Calculated properties

compound	space group	theory	ΔEf [eV atom⁻¹]
LaCu3	P63/mmc	r²SCAN+SOC	-0.1